Simulation summary

When the product complex of the gas-phase ligand exchange WH2Cp2 + TiCl4 → WHCp2Cl + TiHCl3 (singlet) is calculated with PBE0-D3(BJ)//ωB97X-D3(BJ) (remark: not checked against measurements), the enthalpy at 298 K relative to the separated reactants is 28.6 kJ/mol.
When the product complex of the gas-phase ligand exchange ZnCl2 + Al(N(CH3)2)3 → Zn(N(CH3)2)Cl + Al(N(CH3)2)2Cl (singlet state) is calculated with PBE0-D3(BJ)//ωB97X-D3(BJ) (remark: not checked against measurements), the enthalpy at 298 K relative to the separated reactants is -196.2 kJ/mol.